formula & functional & remark & result & expt. \\
\hline
hafnium digermanide/germanium(111) & r2SCAN with HSE06 band edges & - & barrier height Φ_Bn 0.499 eV; barrier height Φ_Bp 0.154 eV & - \\
Ti2GaN(10-11) [P63/mmc] contact on Cu2CdSiTe4(001) [I-42m] & r2SCAN+rVV10 with HSE06 band edges & this method failed a lab check: a barrier's change between two metals on one substrate & barrier height Φ_Bn 0.551 eV; barrier height Φ_Bp 0.589 eV & - \\
TiN on Ge(001) & r2SCAN with HSE06 band edges & this method failed a lab check: a barrier's change between two nitrides or other such compounds on Si or Ge & barrier height Φ_Bn 0.786 eV; barrier height Φ_Bp -0.133 eV & TiN on Ge: Schottky barrier for electrons = 0.18 eV (n-type, sputtered, annealed at 350 C, 1 nm Ti-Ge-N interlayer), Schottky barrier for holes = 0.5 eV (p-type, sputtered, annealed at 350 C, 1 nm Ti-Ge-N interlayer) \\
I4/mmm NbPd3(101) on P3121 Te(10-10) & r2SCAN+rVV10 with HSE06 band edges & this method failed a lab check: a barrier's change between two metals on one substrate & barrier height Φ_Bn 0.221 eV; barrier height Φ_Bp 0.190 eV & - \\
molybdenum disilicide (001) [I4/mmm] contact on zinc gallium selenide (001) [I-4] & r2SCAN+rVV10 with HSE06 band edges & this method failed a lab check: a barrier's change between two metals on one substrate & barrier height Φ_Bn 0.791 eV; barrier height Φ_Bp 1.64 eV & - \\
niobium nitride/Ga2AsSb(001) & r2SCAN with HSE06 band edges & this method failed a lab check: a barrier's change between two contacts on one III–V crystal; this method failed a lab check: a barrier's change between two nitrides or other such compounds on Si or Ge & barrier height Φ_Bn 0.513 eV; barrier height Φ_Bp -0.102 eV & - \\
bismuth(0001)/rutile-structured silica(110) & r2SCAN+rVV10 with HSE06 band edges & - & barrier height Φ_Bn 2.88 eV & - \\
ML hafnium disulfide supported on gold(111) & r2SCAN+rVV10 with HSE06 band edges & this method failed a lab check: a barrier's change between two contacts, against spectra & barrier height Φ_Bn 0.309 eV; barrier height Φ_Bp 1.74 eV & - \\
Cmcm ZrGe2(010) on P42/nmc ZrO2(100) & r2SCAN+rVV10 with HSE06 band edges & this method failed a lab check: a barrier's change between two metals on one substrate & barrier height Φ_Bn 1.18 eV; barrier height Φ_Bp 4.52 eV & - \\
SrGa4(101) [I4/mmm] contact on BaPdS2(010) [Cmcm] & r2SCAN+rVV10 with HSE06 band edges & this method failed a lab check: a barrier's change between two metals on one substrate & barrier height Φ_Bn 0.132 eV; barrier height Φ_Bp 1.07 eV & - \\
copper(001)/Ca-terminated calcium stannate (010) & r2SCAN+rVV10 with HSE06 band edges & - & barrier height Φ_Bn 0.534 eV & - \\
molybdenum disilicide (001) [I4/mmm] contact on phosphorus pentoxide (100) [Pnma] & r2SCAN+rVV10 with HSE06 band edges & this method failed a lab check: a barrier's change between two metals on one substrate & barrier height Φ_Bn 1.09 eV; barrier height Φ_Bp 6.51 eV & - \\
silver(111) [Fm-3m] contact on strontium metaantimonate (10-11) [P-31m] & r2SCAN+rVV10 with HSE06 band edges & this method failed a lab check: a barrier's change between two metals on one substrate & barrier height Φ_Bn 1.61 eV; barrier height Φ_Bp 3.25 eV & - \\
Mn2Au(103) [I4/mmm] contact on MgSe2(100) [Pa-3], lattice match 2 & r2SCAN+rVV10 with HSE06 band edges & this method failed a lab check: a barrier's change between two metals on one substrate & barrier height Φ_Bn 2.37 eV; barrier height Φ_Bp 0.290 eV & - \\
silver(111) [Fm-3m] contact on sodium arsenide (0001) [P63/mmc] & r2SCAN+rVV10 with HSE06 band edges & this method failed a lab check: a barrier's change between two metals on one substrate & barrier height Φ_Bn -0.216 eV; barrier height Φ_Bp 0.932 eV & - \\
iridium oxide (100) [P42/mnm] contact on silicon carbide (110) [F-43m] & r2SCAN+rVV10 with HSE06 band edges & this method failed a lab check: a barrier's change between two metals on one substrate & barrier height Φ_Bn 1.28 eV; barrier height Φ_Bp 0.940 eV & IrO2 on SiC (4H): Schottky barrier for electrons = 1.64 eV (298 K, as-deposited contact, zero-bias apparent barrier, I-V) \\
iridium(001)/lanthanum oxyorthosilicate (−101) & r2SCAN+rVV10 with HSE06 band edges & - & barrier height Φ_Bn 3.46 eV & - \\
ML antimony telluride supported on molybdenum(100) & r2SCAN+rVV10 with HSE06 band edges & the sheet didn't stay whole; this method failed a lab check: a barrier's change between two contacts, against spectra & barrier height Φ_Bn -0.220 eV; barrier height Φ_Bp 0.954 eV & - \\
Pm-3m NbRh3(100) on Pnma BaCu2S2(001) & r2SCAN+rVV10 with HSE06 band edges & this method failed a lab check: a barrier's change between two metals on one substrate & barrier height Φ_Bn 1.04 eV; barrier height Φ_Bp 0.994 eV & - \\
Hf3AlN(001) [Cmcm] contact on SrGa4O7(110) [C2/c] & r2SCAN+rVV10 with HSE06 band edges & this method failed a lab check: a barrier's change between two metals on one substrate & barrier height Φ_Bn 0.0979 eV; barrier height Φ_Bp 4.28 eV & - \\
ML palladium diselenide supported on silver(110) & r2SCAN+rVV10 with HSE06 band edges & the sheet didn't stay whole; this method failed a lab check: a barrier's change between two contacts, against spectra & barrier height Φ_Bn 0.730 eV; barrier height Φ_Bp 1.51 eV & - \\
I4/mcm Co2B(101) on Pnma Sb2Se3(100) & r2SCAN+rVV10 with HSE06 band edges & this method failed a lab check: a barrier's change between two metals on one substrate & barrier height Φ_Bn 0.279 eV; barrier height Φ_Bp 1.06 eV & - \\
iridium oxide/InGaP2(001) & r2SCAN with HSE06 band edges & this method failed a lab check: a barrier's change between two contacts on one III–V crystal; this method failed a lab check: a barrier's change between two nitrides or other such compounds on Si or Ge & barrier height Φ_Bn 0.956 eV; barrier height Φ_Bp 0.778 eV & - \\
rhodium(110) [Fm-3m] contact on indium monosulfide (010) [Pnnm], lattice match 4 & r2SCAN+rVV10 with HSE06 band edges & this method failed a lab check: a barrier's change between two metals on one substrate & barrier height Φ_Bn 1.22 eV; barrier height Φ_Bp 0.667 eV & - \\
silver(001)/strontium fluoride (111) & r2SCAN+rVV10 with HSE06 band edges & - & barrier height Φ_Bn 3.45 eV & - \\
magnesium(10-10) [P63/mmc] contact on Fe3Al2Si3(001) [P-1] & r2SCAN+rVV10 with HSE06 band edges & this method failed a lab check: a barrier's change between two metals on one substrate & barrier height Φ_Bn 0.812 eV; barrier height Φ_Bp 0.193 eV & - \\
cobalt(100) [Fm-3m] contact on aluminum nitride (10-10) [P63mc] & r2SCAN+rVV10 with HSE06 band edges & this method failed a lab check: a barrier's change between two metals on one substrate & barrier height Φ_Bn 2.91 eV; barrier height Φ_Bp 2.74 eV & - \\
palladium(111) [Fm-3m] contact on copper(I) iodide (0001)A [P63mc], lattice match 3 & r2SCAN+rVV10 with HSE06 band edges & this method failed a lab check: a barrier's change between two metals on one substrate & barrier height Φ_Bn 1.64 eV; barrier height Φ_Bp 0.949 eV & - \\
ML platinum ditelluride supported on ruthenium(10-10) & r2SCAN+rVV10 with HSE06 band edges & the sheet didn't stay whole; this method failed a lab check: a barrier's change between two contacts, against spectra & barrier height Φ_Bn 1.09 eV; barrier height Φ_Bp -0.436 eV & - \\
P6222 NbSi2(10-10) on Amm2 KNbO3(010) & r2SCAN+rVV10 with HSE06 band edges & this method failed a lab check: a barrier's change between two metals on one substrate & barrier height Φ_Bn -0.193 eV; barrier height Φ_Bp 3.48 eV & - \\
titanium nitride (100) [Fm-3m] contact on RbSmS2(0001) [R-3m] & r2SCAN+rVV10 with HSE06 band edges & this method failed a lab check: a barrier's change between two metals on one substrate; 4f levels left out & barrier height Φ_Bn 2.77 eV; barrier height Φ_Bp 0.317 eV & - \\
FeCo(110) [Pm-3m] contact on Ba3In2O6(001) [I4/mmm] & r2SCAN+rVV10 with HSE06 band edges & this method failed a lab check: a barrier's change between two metals on one substrate & barrier height Φ_Bn 0.255 eV; barrier height Φ_Bp 1.86 eV & - \\